{"formula": "A7 phosphorus", "sg": "R-3m", "case": "-3% biaxial strain in (0001), no Poisson relaxation", "experiment": "unstrained P (black phosphorus, Cmce): band gap = 0.3 eV (bulk)", "xc": "MS-B86bl", "calculated band gap [eV]": 0.00}
{"formula": "Pd6AuCu2Sn3", "sg": "Pmmm", "case": "-2.25% biaxial strain parallel to (010)", "xc": "r2SCAN", "calculated band gap [eV]": 0.00}
{"formula": "monoclinic yttrium oxide", "sg": "C2/m", "case": "at 20 gigapascals", "experiment": "Y2O3 (Ia-3) at ambient pressure: band gap = 5.6 eV (approximate)", "xc": "GLLB-SC", "calculated band gap [eV]": 7.62}
{"formula": "Ga3B3As4P2", "sg": "P3m1", "xc": "M06-SX", "calculated band gap [eV]": 0.93}
{"formula": "Ag2Te2Se", "sg": "C2/m", "case": "-4.5% biaxial strain in (001), no Poisson relaxation", "xc": "LDA", "calculated band gap [eV]": 0.00}
{"formula": "Mn3CuAl4", "sg": "Pmmm", "case": "+2.4% biaxial strain parallel to (001)", "xc": "BLYP", "calculated band gap [eV]": 0.00}
{"formula": "Ti2VSSe5", "sg": "P3m1", "case": "+4.5% shear strain between [11-20] and [1-100]", "xc": "LDA", "calculated band gap [eV]": 0.00}
{"formula": "AgBiF4", "sg": "Pmn21", "xc": "PBE0@PBE", "calculated band gap [eV]": 4.84}
{"formula": "potassium bifluoride", "sg": "R-3m", "xc": "LC-ωPBE", "calculated band gap [eV]": 14.22}
{"formula": "Cu3AsS3Se", "sg": "Aem2", "xc": "r2SCAN", "calculated band gap [eV]": 0.00}
{"formula": "Pb2HgSnS4", "sg": "Pmm2", "xc": "HSE06", "calculated band gap [eV]": 0.00}
{"formula": "Ti4C3O", "sg": "R-3m", "xc": "HSE06", "calculated band gap [eV]": 0.00}
{"formula": "LiIrS2", "sg": "P-3m1", "xc": "WC", "calculated band gap [eV]": 1.06}
{"formula": "LiH2I", "sg": "P21/m", "case": "-0.75% biaxial strain parallel to (001)", "xc": "revPBE0", "calculated band gap [eV]": 6.66}
{"formula": "C12H12Br2Cl2CuN2", "sg": "P-1", "case": "+3% biaxial strain in the (001) plane, other dimensions held", "xc": "HSE06+D3", "calculated band gap [eV]": 2.91}
{"formula": "CaPt2GeSi", "sg": "P4/nmm", "xc": "MS1", "calculated band gap [eV]": 0.00}
{"formula": "Al3Ga3P2As4", "sg": "P3m1", "xc": "r2SCAN", "calculated band gap [eV]": 1.39}
{"formula": "RbCl3", "sg": "R-3m", "xc": "HSE06", "calculated band gap [eV]": 3.92}
{"formula": "indium fluoride", "sg": "R-3c", "case": "-0.75% biaxial strain parallel to (0001)", "experiment": "unstrained InF3 (R-3c): band gap = 8.2 eV", "xc": "PBE0@PBE", "calculated band gap [eV]": 7.13}
{"formula": "CaS2C2O6F6", "sg": "R-3", "case": "-2.4% biaxial strain in the (0001) plane", "xc": "evGW@r2SCAN", "calculated band gap [eV]": 11.28}
{"formula": "CdZnTe2", "sg": "P-4m2", "case": "+3% uniaxial deformation along [110], cell otherwise fixed", "xc": "HSEsol", "calculated band gap [eV]": 1.43}
{"formula": "SrCaO2", "sg": "R-3m", "case": "-1% biaxial strain parallel to (0001)", "xc": "HSE06", "calculated band gap [eV]": 4.93}
{"formula": "RbMnSb", "sg": "P4/nmm", "xc": "rMS-RPBEl", "remark": "not the ground state", "calculated band gap [eV]": 0.00}
{"formula": "InGa3Al2As2Sb4", "sg": "P1", "case": "P1 order with 50% unlike pairs", "xc": "r2SCAN", "remark": "doubtful: the cell may not be fully relaxed", "calculated band gap [eV]": 0.66}